crystal  space group  method  absorption cross section per particle volume (C_abs/V) for a small sphere immersed in water, 400 to 700 nm [μm²/μm³]  absorption cross section per particle volume (C_abs/V) for a small sphere immersed in water, 700 to 1350 nm [μm²/μm³]
tetragonal Ba2Au3In4Sn  P-4m2  r2SCAN  19  5.7
rhombohedral Ba2Pd6SnB  R-3m  r2SCAN  23  8.9
rhombohedral Sc8CTe4S3  R-3m  r2SCAN  16  9.4
TiNi4Pt3  I4/mmm  r2SCAN  10  2.9
La2Pt4GaSb3  P-4m2  r2SCAN  17  8.1
orthorhombic Sc2HfCu4Ge4  Immm  r2SCAN  11  5.5
tetragonal CaRh2Zn2  P4/mbm  r2SCAN  19  6.2
hexagonal ScAuGe  P-62m  r2SCAN  11  4.0
tetragonal Y2AuO2  I4/mmm  r2SCAN  20  16
orthorhombic Co5Ni  Cmmm  r2SCAN  14  3.6
tetragonal CoNi2Al3  P4/mmm  r2SCAN  20  9.2
orthorhombic Pd3GaBi2  Cmc21  r2SCAN  16  3.4